Sn_i in spinel tin nitride (chemical potentials set by the host's decomposition products) was studied in r2SCAN with HSE06 band edges (remark: further charges may be stable), where its formation energy at the VBM for charge state +4 equals -0.56 eV and its formation energy at the VBM for charge state +3 equals 0.96 eV.
Within r2SCAN+rVV10 shifted to the HSE06 gap, Ta3I7 (space group Cmce) is found to have an α_direct at λ = 589 nm of 18 per μm.
BiIn2As (space group P-4m2) was studied in r2SCAN+rVV10, where its total DOS at the Fermi energy calculated with SOC equals 0.02 per eV per atom.
La2AuTe4 (space group P21/m) was studied in r2SCAN+rVV10, where its V_zz at the Au nucleus equals 16.1 ×10²¹ V/m², its electric field gradient asymmetry η at the gold nucleus equals 0.41, its absolute value of the nuclear quadrupole coupling constant of gold equals 213 MHz and its highest NQR transition frequency for Au equals 109 MHz.
Within r2SCAN with HSE06 band edges, Nb_Zr in TiZrCa2Si2O10 (space group P-1) (remark: further charges may be stable) is found to have an E_CBM - E(1+/0) of 0.74 eV.
Within r2SCAN with HSE06 band edges, W on Ta's site in Y3TaO7 (space group C2221) (remark: further charges may be stable) is found to have an E(1+/0) - E_VBM of 3.51 eV, an E_CBM - E(1+/0) of 1.64 eV, an E(0/2−) - E_VBM of 4.11 eV, an E_CBM - E(0/2−) of 1.04 eV, an E(2−/3−) - E_VBM of 4.33 eV and an E_CBM - E(2−/3−) of 0.82 eV.
Within r2SCAN + spin-orbit coupling, Hf3Fe2Rh (space group P4/mmm) is found to have a magnetic anisotropy constant K of 0.30 MJ/m³ and a magnetocrystalline anisotropy (MCA) of 0.089 meV per magnetic atom.
N-type conduction in magnesium sulfide (MgS) (space group P6_3mc) was studied in r2SCAN + spin-orbit coupling, where its highest power factor normalised by the relaxation time at room temperature equals 6.5 ×10¹⁰ W/(m K² s), its highest power factor normalised by the relaxation time at 600 K equals 23 ×10¹⁰ W/(m K² s) and its highest power factor normalised by the relaxation time at 900 K equals 46 ×10¹⁰ W/(m K² s).
C_i in Sc2CF2 (space group P-3m1) (optimal growth conditions for forming the defect) was studied in r2SCAN+rVV10 with HSE06 band edges, where its formation energy at the VBM for charge state +3 equals 0.07 eV and its formation energy at the VBM for charge state +2 equals 0.73 eV.
Zr4CoGe (space group P4/mcc) was studied in r2SCAN + spin-orbit coupling, where its magnetic anisotropy constant K equals -0.76 MJ/m³ and its magnetocrystalline anisotropy (MCA) equals -0.55 meV per magnetic atom.
Within r²SCAN, Ir3LaSi7 (space group R-3c) is found to have an absolute value of the nuclear quadrupole coupling constant of iridium of 275 MHz and a highest NQR transition frequency for Ir of 149 MHz.
IrMgO4 (space group Pnc2) was studied in r²SCAN, where its total DOS at the Fermi energy calculated with SOC equals 0.17 per eV per atom.